DFT results

With r2SCAN, we obtain for Ba2In2O5 in #46 (ε_[010] = -2%, uniaxial) (remark: doubtful) a directional harmonic mean hole mass ⟨1/mh*⟩⁻¹ of 0.692 m₀.
Calculations on SmNiSi in #109 with LDA+U yield a magnetic moment per atom of 1.77 μB/atom.
With HSE06, we obtain for epsilon-TaN in #189 (+2.4% shear, axes [1-100] and [11-20]) a calculated band gap of 0.00 eV. Experimentally, unstrained TaN (ε, hexagonal, P-62m) has a band gap of 0 eV (a metal, no gap).
Calculations on LiGaGeSe4 in #82 with GAM yield an average volume per atom of 27.0 A^3/atom.
Calculations on BaAgBr6 in R-3m with HSE06 yield a DOS near EF (about ±0.2 eV) of 0.225 states/eV per atom.
Calculations on HfTiZr2Co2Si6 in Cm with PBEsol yield a DOS near EF (about ±0.4 eV) of 0.725 states/eV per atom.
With HSE06, we obtain for Fe3AlInSi3 in #2 (ε_biax = -2% in the (001) plane) (remark: doubtful: two programs disagree under PBEsol) a total energy per atom referenced to zero strain of 12.85 meV atom⁻¹.
With PBEsol, we obtain for CsKNa2Mg4As4 in I4mm an average volume per atom of 26.7 A^3/atom.